Computed values

r2SCAN run on 3C-SiC (F-43m), N on C's site next to a vacancy of C, in its lowest form at each charge (remark: not checked against measurements) finished: transition level ε(+/0) measured from the VBM = 1.45 eV, pressure coefficient of the (+1/0) charge transition level with respect to the valence band edge = 13 meV/GPa, pressure coefficient of the depth of the (+1/0) charge transition level below the conduction band edge = -16 meV/GPa
HSE06 run on hafnon (hafnium(IV) silicate), B_i (remark: a lower state may be missing; a charge may not be stable; the host's gap may be too narrow; this method missed its lab check) finished: transition level ε(-/2-) measured from the VBM = 5.87 eV, transition level ε(-/2-) measured down from the CBM = 1.35 eV, transition level ε(2-/3-) measured from the VBM = 5.90 eV, transition level ε(2-/3-) measured down from the CBM = 1.32 eV
r²SCAN+rVV10 run on N_Se–V_Se complex with both defects in the same Se plane of free-standing monolayer 2H-WSe2 (remark: such values missed their lab check) finished: transition level ε(+/0) measured from the VBM = -0.24 eV, transition level ε(+/0) measured down from the CBM = 1.94 eV, position of the +1/0 defect transition level relative to E_vac = -5.58 eV, transition level ε(0/-) measured from the VBM = 0.62 eV, transition level ε(0/-) measured down from the CBM = 1.08 eV, position of the 0/-1 defect transition level relative to E_vac = -4.72 eV
HSE06 run on sinoite (disilicon dinitride oxide), Mo_Si (remark: less sure for a partly filled d or f shell; the host's gap may be too narrow) finished: transition level ε(-/2-) measured from the VBM = 5.53 eV, transition level ε(-/2-) measured down from the CBM = 1.07 eV, transition level ε(2-/3-) measured from the VBM = 5.81 eV, transition level ε(2-/3-) measured down from the CBM = 0.78 eV
HSE06 run on ferroelectric orthorhombic hafnium(IV) oxide, Vac_O, O site with 4 Hf ligands, mean bond length 2.18 Å, net spin moment 0 μB when the charge is 0 and 1 μB when it is -1 finished: transition level ε(0/-) measured from the VBM = 5.34 eV, transition level ε(0/-) measured down from the CBM = 0.75 eV
r²SCAN+rVV10 run on freestanding 1T-SnS2 monolayer with one F adatom (remark: the same atoms are lower as another defect; such values missed their lab check) finished: transition level ε(+/-) measured from the VBM = 1.05 eV, transition level ε(+/-) measured down from the CBM = 0.90 eV, position of the +1/-1 defect transition level relative to E_vac = -6.06 eV
r²SCAN with HSE06 band edges run on CuAu-ordered GaAlAs2 (P-4m2), Au_Al, atomically ordered alloy (remark: spin-orbit coupling matters here, and is left out; less sure for a partly filled d or f shell) finished: transition level ε(0/-) measured from the VBM = 0.63 eV, transition level ε(0/-) measured down from the CBM = 1.22 eV, transition level ε(-/2-) measured from the VBM = 1.06 eV, transition level ε(-/2-) measured down from the CBM = 0.78 eV
dielectric-dependent range-separated hybrid r²SCAN run on vacant Se site in a free-standing single puckered layer of SnSe (remark: one charge is never the lowest in HSE06 (negative U); such values missed their lab check) finished: transition level ε(0/-) measured from the VBM = 1.48 eV, transition level ε(0/-) measured down from the CBM = 0.72 eV, position of the 0/-1 defect transition level relative to E_vac = -3.61 eV
DD-RSH-CAM run on wurtzite aluminium nitride (P63mc), Mo_Al (remark: less sure for a partly filled d or f shell) finished: transition level ε(3+/2+) measured from the VBM = 1.45 eV, transition level ε(3+/2+) measured down from the CBM = 4.95 eV, transition level ε(2+/+) measured from the VBM = 2.01 eV, transition level ε(2+/+) measured down from the CBM = 4.39 eV, transition level ε(+/0) measured from the VBM = 4.28 eV, transition level ε(+/0) measured down from the CBM = 2.12 eV
HSE06 run on N on O's site in amorphous InGaZnO4, at an O site originally bonded to Ga at 1.89 Å, Zn at 1.95 Å, In at 2.12 Å (remark: a learned potential made the glass; not checked against measurements, and a related check on crystals missed; one site in one model; includes a lasting rearrangement of the glass) finished: transition level ε(+/-) measured from the VBM = 1.48 eV
HSE06 run on diamond cubic elemental silicon, Au_Si-In_Si, μ_tot(q = 0) = 2 μB, μ_tot(q = -1) = 1 μB (remark: the spin is unsure) finished: transition level ε(0/-) measured from the VBM = 0.64 eV, transition level ε(0/-) measured down from the CBM = 0.50 eV
HSE06 run on extra O atom on the surface of free-standing pentagonal monolayer PdSe2 (remark: such values missed their lab check) finished: transition level ε(0/-) measured from the VBM = 2.45 eV, transition level ε(0/-) measured down from the CBM = -0.24 eV, position of the 0/-1 defect transition level relative to E_vac = -3.53 eV
HSE06 run on rhombohedral moly disulfide, H_S, lattice site of multiplicity 3 and Wyckoff letter a, bonded to 3 Mo, bond lengths averaging 2.40 Å (remark: a charge may not be stable; this method missed its lab check) finished: transition level ε(+/0) measured from the VBM = 0.11 eV, transition level ε(+/0) measured down from the CBM = 1.22 eV
dielectric-dependent range-separated hybrid r²SCAN run on Se vacancy filled by CO in a freestanding 2H-MoSe2 monolayer (remark: the defect holds the carrier little better than the perfect sheet does; such values missed their lab check) finished: transition level ε(-/2-) measured from the VBM = 2.56 eV, transition level ε(-/2-) measured down from the CBM = -0.12 eV, position of the -1/-2 defect transition level relative to E_vac = -3.43 eV
r2SCAN run on interstitially incorporated Ru in H-containing amorphous SiBCN (8% H), lowest-energy site per supercell, averaged over supercells (remark: not checked against measurements; the glass is a bond-switching model; the guest binds to a flaw of the glass in some cells) finished: transition level ε(0/-) measured from the VBM = 1.98 eV
DD-RSH-CAM run on alpha-trisilicon tetranitride, Ag_Si, Wyckoff 6c, CN = 4 (N), d_avg = 1.74 Å (remark: less sure for a partly filled d or f shell) finished: transition level ε(2-/3-) measured from the VBM = 4.05 eV, transition level ε(2-/3-) measured down from the CBM = 3.20 eV
PBEsol on r²SCAN geometries run on an extra Ba atom in organosilicate glass (SiCOH) with two methyl groups to three Si, mean over cells' lowest sites (remark: not checked against measurements; the glass is a bond-switching model) finished: transition level ε(2+/0) measured from the VBM = 3.61 eV
r²SCAN with HSE06 band edges run on zinc-blende GaP (F-43m), Ti on Ga's site (remark: less sure for a partly filled d or f shell; this method missed its lab check) finished: transition level ε(+/0) measured from the VBM = 0.83 eV, transition level ε(+/0) measured down from the CBM = 1.43 eV, transition level ε(0/-) measured from the VBM = 1.55 eV, transition level ε(0/-) measured down from the CBM = 0.71 eV; vs lab value: GaP (F-43m): defect level above the valence band 1 eV (for Ti, donor), defect level above the valence band 1 eV (for Ti, donor, substitutional, DLTS and DLOS), defect level below the conduction band 0.5 eV (for Ti, acceptor, substitutional, DLTS and DLOS), defect level below the conduction band 0.5 eV (for Ti, acceptor)
r2SCAN run on wurtzite gallium mononitride (P63mc), K_Ga, energetically preferred configuration in each charge state (remark: the spin is unsure; not checked against measurements) finished: transition level ε(0/-) measured from the VBM = 0.76 eV, pressure coefficient of the (0/-1) charge transition level with respect to the valence band edge = 0 meV/GPa, pressure coefficient of the depth of the (0/-1) charge transition level below the conduction band edge = 35 meV/GPa
rev-vdW-DF2 run on a vacancy of Se beside a vacancy of Se in the same plane in free-standing monolayer GaSe (remark: such values missed their lab check) finished: transition level ε(2+/+) measured from the VBM = -0.28 eV, transition level ε(2+/+) measured down from the CBM = 2.14 eV, position of the +2/+1 defect transition level relative to E_vac = -6.30 eV, transition level ε(+/0) measured from the VBM = 0.09 eV, transition level ε(+/0) measured down from the CBM = 1.78 eV, position of the +1/0 defect transition level relative to E_vac = -5.93 eV
r²SCAN+rVV10 on r²SCAN geometries run on added aluminum atom in amorphous SiO2 of normal density made by bond switching, lowest-energy site per supercell, averaged over supercells (remark: not checked against measurements; the glass is a bond-switching model) finished: transition level ε(3+/2+) measured from the VBM = 1.65 eV, transition level ε(2+/+) measured from the VBM = 1.69 eV, transition level ε(+/0) measured from the VBM = 3.87 eV
HSE06 run on monoclinic ZrO2 (P21/c), vacancy of O next to a vacancy of O, in its lowest form at each charge (remark: its two charges lie on unlike sites or axes; not checked against measurements) finished: transition level ε(0/-) measured from the VBM = 4.76 eV, pressure coefficient of the (0/-1) charge transition level with respect to the valence band edge = -2 meV/GPa, pressure coefficient of the depth of the (0/-1) charge transition level below the conduction band edge = -2 meV/GPa
rev-vdW-DF2 run on freestanding 1T-PtS2 monolayer with one Ti adatom (remark: the same atoms are lower as another defect; such values missed their lab check) finished: transition level ε(2+/0) measured from the VBM = -0.34 eV, transition level ε(2+/0) measured down from the CBM = 2.10 eV, position of the +2/0 defect transition level relative to E_vac = -6.90 eV
r²SCAN+rVV10 + SOC run on vanadium on W's site in free-standing monolayer WS2 (2H) under 2% biaxial compression (remark: a carrier spreads over the cell; such values missed their lab check) finished: transition level ε(0/-) measured from the VBM = 0.47 eV, transition level ε(0/-) measured down from the CBM = 1.29 eV, position of the 0/-1 defect transition level relative to E_vac = -5.18 eV